First-principles data

Compound; Space group; Case; Method; Remark; Result
cubic diamond (C); -; N-B pair (NC–BC), charge state -1, total spin 1/2, point group approx. Cs; HSE06 hybrid DFT; -; "summed spin population Σρ(B) 0.00 electrons; summed spin population Σρ(C) 0.79 electrons; summed spin population Σρ(N) 0.21 electrons"
4H-SiC; P6_3mc; Be-B pair (BeSi–BC), 4H, charge state -2, S = 1/2, hexagonal Si and quasi-cubic C sites, approximately Cs symmetry; HSE06 hybrid DFT; -; "summed spin population Σρ(B) 0.49 electrons; summed spin population Σρ(Be) 0.17 electrons; summed spin population Σρ(C) 0.24 electrons; summed spin population Σρ(Si) 0.10 electrons"
c-BN; -; H-Mg pair (H_i–Mg_B), S = 1/2 center, net charge -1, symmetry ~C3v; PBEsol on HSE06 geometries; this charge is never the stable one; "summed spin population Σρ(B) 0.16 electrons; summed spin population Σρ(H) 0.45 electrons; summed spin population Σρ(Mg) 0.02 electrons; summed spin population Σρ(N) 0.38 electrons"
rock-salt MgO; -; B-B pair (BMg–BMg), spin-1/2 center with charge +1 and roughly C2 symmetry; DD-PBE0 on HSE06 geometries; this charge is never the stable one; "summed spin population Σρ(B) 0.61 electrons; summed spin population Σρ(Mg) 0.02 electrons; summed spin population Σρ(O) 0.37 electrons"